## tetragonal Li4Pd in I4/m
DFT-r2SCAN results
total magnetic moment per atom: 0.00 μB per atom

## cubic Bi2O3 in Fd-3m
DFT-r2SCAN results
remark: without LO-TO splitting
top zone-centre optical mode: 640 cm⁻¹

## cubic GaMo4S4Se4 in F-43m
DFT-r2SCAN results
E_form: -0.84 eV per atom

## monoclinic CrNdOSSe in C2/m
DFT-r2SCAN results
ρ: 6.07 g cm⁻³
energy above the lowest-energy combination of other phases: 9 meV/atom